r2SCAN+rVV10 with independent particles and HSE06's gap, where absorption reaches 1 per μm run on CuAu-I ordered InGaAs2 [P-4m2] finished: optical absorption edge taken at α = 1 μm⁻¹ = 0.81 eV
r2SCAN run on rhombohedral BiAgO3 [#148] finished: spectral bandwidth of optical hyperbolicity = 0.00 eV, chroma in the L*a*b* color space = 9, CIE 1976 lightness (L*) = 56, a* value = 0.00, b* (yellowness/blueness) = 9, solar absorptance α_s (flat surface) = 75 %